DFT results

orthorhombic distrontium germanide [Pnma] by hybrid DFT (HSE06) -> a-axis lattice thermal conductivity at 300 K (BTE, HSE06) 1.14 W m-1 K-1, HSE06 phonon thermal conductivity in the b direction at 300 K from Boltzmann transport theory 1.20 W m-1 K-1, lattice thermal cond. κ_latt ∥ c (T = 300 K, HSE06, Boltzmann eq.) 1.24 W m-1 K-1, phonon mean free path at which the normalized cumulative κL reaches 0.5 (BTE with HSE06, T = 300 K) 9.5 nm, HSE06-BTE average κ_lat at 300 K with no isotope scattering 1.20 W m-1 K-1, Γ_4ph/Γ_total of heat-carrying modes (300 K, BTE, HSE06) 8.7 %